DFT results

According to SCAN+rVV10, As2Cs3In3 (R-3m) (remark: doubtful: the average over energy may be far from the value at the Fermi level itself, and can even change the other way) has an average DOS within approximately ±0.2 eV of the Fermi level of 1.132 states/eV per atom.
According to LAK, AlMg2Pd (P4/mmm) (-3.6% [100] uniaxial strain) has an average DOS within approximately ±0.2 eV of the Fermi level of 0.311 states/eV per atom, a mean Fermi velocity ⟨vF⟩ of 9.682 10⁵ m/s, a strain energy per atom of 1.535 meV per atom and a uniaxial normal stress (compression negative) of -0.628 GPa.
At the HSEsol level, B4Hf3 (Immm) (at p = 5 GPa) shows an average DOS within approximately ±0.2 eV of the Fermi level of 0.207 states/eV per atom.
According to PBEsol, GeHf3O (Cmcm) (under uniaxial strain of +2.4% in the [100] direction, other dimensions fixed) has an average DOS within approximately ±0.2 eV of the Fermi level of 0.351 states/eV per atom, a strain energy per atom of 7.039 meV per atom and a uniaxial normal stress (compression negative) of 5.755 GPa.
According to LDA, MgRh4TiZn2 (P4/mmm) has an average DOS within approximately ±0.2 eV of the Fermi level of 0.370 states/eV per atom.
At the r2SCAN level, Li2CaAg2As2 (R-3m) (+1.5% uniaxial strain along [0001]) shows an average DOS within approximately ±0.2 eV of the Fermi level of 0.079 states/eV per atom, a strain energy per atom of 0.953 meV per atom and a uniaxial normal stress (compression negative) of 1.164 GPa.
At the r2SCAN level, Al2Mo2TaW3 (C2) (under biaxial strain of -1.5% in the (001) plane, other dimensions fixed) shows an average DOS within approximately ±0.2 eV of the Fermi level of 0.280 states/eV per atom, a strain energy per atom of 14.46 meV per atom and an average of the two in-plane principal stresses (tension taken as positive) of -9.930 GPa.
At the SCAN level, Co2GaGe (Fm-3m) (under uniaxial strain of +2.25% in the [111] direction, other dimensions fixed) shows an average DOS within approximately ±0.2 eV of the Fermi level of 0.326 states/eV per atom, a mean Fermi velocity ⟨vF⟩ of 6.074 10⁵ m/s, a spin polarization ratio near the Fermi energy of 19.15 %, a maximum site-projected spin moment of 0.843 μB, a strain energy per atom of 3.777 meV per atom and a uniaxial normal stress (compression negative) of 4.827 GPa.
According to PBEsol, CSn (P-4m2) has an average DOS within approximately ±0.2 eV of the Fermi level of 0.348 states/eV per atom.
At the N12 level, SrRhIrGe2 (I-4m2) (+1.5% biaxial strain in the (110) plane) shows an average DOS within approximately ±0.2 eV of the Fermi level of 0.304 states/eV per atom, a strain energy per atom of 5.186 meV per atom and an average of the two in-plane principal stresses (tension taken as positive) of 3.160 GPa.
According to r2SCAN+D3(BJ), 3R-CS2Ta2 (ε_biax = +3% in the (0001) plane) has an average DOS within approximately ±0.2 eV of the Fermi level of 0.271 states/eV per atom, a strain energy per atom of 29.77 meV per atom and an average of the two in-plane principal stresses (tension taken as positive) of 9.830 GPa.
According to PBEsol, BiCaFe2O6 (R3) (AFM stacking of FM (0001) layers) has an average DOS within approximately ±0.2 eV of the Fermi level of 0.396 states/eV per atom, a spin polarization ratio near the Fermi energy of -51.03 %, a maximum site-projected spin moment of 3.376 μB and an E − EFM (reference started ferromagnetic) of 130.2 meV per Fe atom.
According to PBEsol, Co2Ge2Ni (P4/mbm) (at p = 5 GPa) has an average DOS within approximately ±0.2 eV of the Fermi level of 0.671 states/eV per atom.
According to HSE06, AlCCrNi2 (P4/mmm) has an average DOS within approximately ±0.2 eV of the Fermi level of 0.238 states/eV per atom, a spin polarization ratio near the Fermi energy of -23.29 % and a maximum site-projected spin moment of 2.016 μB.
According to SOGGA, Al2AsN (R-3m) has an average DOS within approximately ±0.2 eV of the Fermi level of 0.310 states/eV per atom.
According to rVV10, RhZr8 (I4/mmm) (remark: doubtful) has an average DOS within approximately ±0.2 eV of the Fermi level of 1.482 states/eV per atom.
According to r2SCAN, BaK2O4Pt (I-4m2) has an average DOS within approximately ±0.2 eV of the Fermi level of 1.383 states/eV per atom.
At the PBEsol level, CoNi4Pd (C2/m) (+3% [100] uniaxial strain) shows an average DOS within approximately ±0.2 eV of the Fermi level of 1.367 states/eV per atom, a spin polarization ratio near the Fermi energy of -76.53 %, a maximum site-projected spin moment of 1.848 μB, a strain energy per atom of 5.350 meV per atom and a uniaxial normal stress (compression negative) of 5.357 GPa.
At the BLYP level, AgAl2S4 (P-42m) (under biaxial strain of +1.5% in the (001) plane, other dimensions fixed) shows an average DOS within approximately ±0.2 eV of the Fermi level of 0.771 states/eV per atom, a strain energy per atom of 2.954 meV per atom and an average of the two in-plane principal stresses (tension taken as positive) of 1.355 GPa.
At the LDA level, NbO (P4/nmm) shows an average DOS within approximately ±0.2 eV of the Fermi level of 0.689 states/eV per atom and a mean Fermi velocity ⟨vF⟩ of 3.592 10⁵ m/s.
According to PBEsol, MoOsTa2 (Fm-3m) (under biaxial strain of +4.5% in the (111) plane, other dimensions fixed) has an average DOS within approximately ±0.2 eV of the Fermi level of 0.273 states/eV per atom, a mean Fermi velocity ⟨vF⟩ of 4.522 10⁵ m/s, a strain energy per atom of 114.1 meV per atom and an average of the two in-plane principal stresses (tension taken as positive) of 23.13 GPa.
At the MS2 level, CoCuTiZn (F-43m) shows an average DOS within approximately ±0.2 eV of the Fermi level of 0.499 states/eV per atom, a mean Fermi velocity ⟨vF⟩ of 3.501 10⁵ m/s, a spin polarization ratio near the Fermi energy of 18.07 % and a maximum site-projected spin moment of 1.358 μB.
At the PBEsol level, LaPtAuIn2 (P4/nmm) shows an average DOS within approximately ±0.2 eV of the Fermi level of 0.637 states/eV per atom.
According to r2SCAN+SOC, GeTaV (Imma) (-2.4% [100] uniaxial strain) has an average DOS within approximately ±0.2 eV of the Fermi level of 0.657 states/eV per atom, a strain energy per atom of 6.854 meV per atom and a uniaxial normal stress (compression negative) of -6.028 GPa.